Computed values

Calculations on CaMg2F6 in #162 with hybrid DFT (HSE06) yield a computed band gap of 9.61 eV.
Calculations on LiScAs2O7 in #5 with DD-r2SCANH with spin-orbit coupling yield a computed band gap of 7.69 eV.